First-principles data

beta-HfMo2O8 (C2/c), -1% biaxial strain in the (001) plane by DFT (r2SCAN) → ε_⊥ (normal to the (001) plane) 0.758 %
Fe6ZnGe (iron zinc germanide) (P4/mmm), (001)-plane biaxial strain: -0.8% by DFT (r2SCAN) → ε_⊥ (normal to the (001) plane) 1.155 %
SrAuCuGe2 (I-4m2), +1.5% biaxial strain in the (001) plane by DFT (PBEsol) → ε_⊥ (normal to the (001) plane) -1.242 %
Ca4AuCu (I422), +1% biaxial strain in the (001) plane by DFT (r2SCAN) → ε_⊥ (normal to the (001) plane) -0.736 %
Mg-Pt-Pd compound MgPtPd2 (P4/mmm), (001)-plane biaxial strain: -2% by DFT (r2SCAN) → ε_⊥ (normal to the (001) plane) 2.828 %
In2CdF4 (indium cadmium fluoride) (I4/mmm), (001)-plane biaxial strain: +2.4% by r2SCAN+rVV10 → ε_⊥ (normal to the (001) plane) -1.978 %
KCoO2 (potassium cobalt oxide) (P4/nmm), (001)-plane biaxial strain: +1% by hybrid DFT (HSE06) (remark: not the ground state) → ε_⊥ (normal to the (001) plane) -0.836 %
La-Zn-In compound La3ZnIn2 (P4/mmm), (001)-plane biaxial strain: +2.25% by DFT (r2SCAN) → ε_⊥ (normal to the (001) plane) -2.648 %
Sc3AlN4 (scandium aluminum nitride) (I4/mmm), (001)-plane biaxial strain: +0.5% by hybrid DFT (HSE06) → ε_⊥ (normal to the (001) plane) -0.311 %
MgCdZn2O4 (magnesium cadmium zinc oxide) (I-4m2), (001)-plane biaxial strain: +3% by DFT (r2SCAN) → ε_⊥ (normal to the (001) plane) -2.643 %
AgHg2GaS4 (I-42m), +2% biaxial strain in the (001) plane by hybrid DFT (HSE06) → ε_⊥ (normal to the (001) plane) -2.928 %
Nb-Ru-Cu compound Nb3Ru4Cu (I4/mmm), (001)-plane biaxial strain: -3.6% by DFT (r2SCAN) → ε_⊥ (normal to the (001) plane) 4.186 %
TaNbCu3Al3 (P4mm), +3% biaxial strain in the (001) plane by DFT (r2SCAN) → ε_⊥ (normal to the (001) plane) -3.359 %
Ba2InO3F (P4/nmm), +2% biaxial strain in the (001) plane by DFT (r2SCAN) → ε_⊥ (normal to the (001) plane) -1.848 %
Cu2ZnGeTe4 (I-4), -1% biaxial strain in the (001) plane by DFT (r2SCAN) → ε_⊥ (normal to the (001) plane) 1.098 %
MgCd2S2Se (I-4m2), +1.6% biaxial strain in the (001) plane by DFT (r2SCAN) → ε_⊥ (normal to the (001) plane) -2.503 %
BaRuAs (P4/nmm), +1% biaxial strain in the (001) plane by DFT (r2SCAN) → ε_⊥ (normal to the (001) plane) -0.731 %
AlBAs2 (P-4m2), (001)-plane biaxial strain: +0.75% by hybrid DFT (HSE06) → ε_⊥ (normal to the (001) plane) -0.486 %
δ′-Ti2N (I41/amd), -1% biaxial strain in the (001) plane by DFT (r2SCAN) → ε_⊥ (normal to the (001) plane) 0.583 %
Cu3Sc3SiSe8 (P-4), (001)-plane biaxial strain: -1.2% by hybrid DFT (HSE06) → ε_⊥ (normal to the (001) plane) 1.766 %
SiGeO4 (Cc), (001)-plane biaxial strain: +0.8% by DFT (r2SCAN) → ε_⊥ (normal to the (001) plane) -0.187 %
Ni-Au-Ga compound Ni2AuGa (P4/mmm), (001)-plane biaxial strain: +1.2% by DFT (r2SCAN) → ε_⊥ (normal to the (001) plane) -1.574 %
BaNiPF (P4/nmm), (001)-plane biaxial strain: +0.8% by DFT (r2SCAN) → ε_⊥ (normal to the (001) plane) -0.840 %
BeZn3Te4 (beryllium zinc telluride) (I-42m), (001)-plane biaxial strain: -1% by DFT (r2SCAN) → ε_⊥ (normal to the (001) plane) 1.002 %
LiGaSeS (I212121), (001)-plane biaxial strain: -1.5% by DFT (r2SCAN) → ε_⊥ (normal to the (001) plane) 1.816 %
Zr2PdSb3 (P-4m2), +3% biaxial strain in the (001) plane by DFT (r2SCAN) → ε_⊥ (normal to the (001) plane) -2.541 %
KCuCl2 (I-42d), +1.5% biaxial strain in the (001) plane by DFT (r2SCAN) → ε_⊥ (normal to the (001) plane) -2.083 %
V-Au compound VAu4 (I4/mmm), (001)-plane biaxial strain: +3% by DFT (r2SCAN) → ε_⊥ (normal to the (001) plane) -4.473 %
scheelite-type zirconium silicate, (001)-plane biaxial strain: +1.6% by hybrid DFT (HSE06) → ε_⊥ (normal to the (001) plane) -1.431 %
dihafnium silicide (I4/mcm), (001)-plane biaxial strain: +2.4% by DFT (r2SCAN) → ε_⊥ (normal to the (001) plane) -1.183 %
LuCoPO (P4/nmm), (001)-plane biaxial strain: -0.75% by DFT (r2SCAN) → ε_⊥ (normal to the (001) plane) 0.703 %
Ca-Mg-Zn-Al compound CaMgZn2Al (I-4m2), (001)-plane biaxial strain: +1.5% by DFT (r2SCAN) → ε_⊥ (normal to the (001) plane) -1.471 %